{"compound": "ScAl₃N₄", "space_group": "Pmm2", "system": "silicon substitutional on aluminum (site 1 of 2), 16.7% Si doping", "method": "PBE", "lattice constant a [Å]": 3.160, "lattice constant b [Å]": 6.441, "lattice constant c [Å]": 4.472, "mean distance from the doped site to its 4 nearest neighbours [Å]": 1.797, "change in volume per atom [%]": -1.791}